Calculated properties

HSE predicts that SmPaO4 (space group P4/mmm) (remark: 4f levels left out) has a calculated VBM–CBM gap of 3.92 eV. HSE predicts that ZrWRe2N6 (space group Ama2) has a calculated VBM–CBM gap of 0.42 eV.